First-principles data

PtSiS (Pca2₁), (100) facet, 11.5-Å-thick slab by DFT-PBEsol => average distance from each atom to its closest neighbor 2.232 Å, slab thickness between the outermost nuclei 10.13 Å, smallest interatomic separation 2.168 Å
BaPdTe (barium palladium telluride), slab model of the (110) surface, thickness t ≈ 11 Å (ordered-cell indices), Ca substitution at the outermost Ba sites by DFT-PBEsol => average distance from each atom to its closest neighbor 2.792 Å, height difference Δz between the highest and lowest atoms 10.19 Å, distance from a substituted site to the nearest host atom in the film 2.984 Å
Y₃Te₂Se (I4/mmm), (110) facet, 5.9-Å-thick slab by DFT (r2SCAN) => average distance from each atom to its closest neighbor 2.951 Å, slab thickness between the outermost nuclei 3.808 Å, smallest interatomic separation 2.871 Å
ZrNiSi₂ (zirconium nickel silicide) (Cmcm), (001) facet, 5.7-Å-thick slab by DFT (r2SCAN) => average distance from each atom to its closest neighbor 2.395 Å, slab thickness between the outermost nuclei 4.101 Å, smallest interatomic separation 2.214 Å
MnFe₄Co intermetallic (P3m1), (112̄0) facet, 7.3-Å-thick slab by DFT-PBEsol (remark: doubtful) => average distance from each atom to its closest neighbor 2.345 Å, slab thickness between the outermost nuclei 6.184 Å, smallest interatomic separation 2.305 Å
MgAg₃Zn₃ intermetallic, slab model of the (0001) surface, thickness t ≈ 9 Å (ordered-cell indices), Hg substitution at the outermost Ag sites by DFT-PBEsol => average distance from each atom to its closest neighbor 2.735 Å, height difference Δz between the highest and lowest atoms 7.524 Å, distance from a substituted site to the nearest host atom in the film 2.781 Å
HfAgZn, (11-20) film, about 9 Å thick, with In for the outermost Ag by DFT-PBEsol => average distance from each atom to its closest neighbor 2.719 Å, height difference Δz between the highest and lowest atoms 7.416 Å, distance from a substituted site to the nearest host atom in the film 2.764 Å
ordered Ba₀.₂Ca₀.₈Te (C2/m), (100) facet, 13.1-Å-thick slab by hybrid DFT (HSE06) => average distance from each atom to its closest neighbor 3.131 Å, slab thickness between the outermost nuclei 12.77 Å, smallest interatomic separation 3.055 Å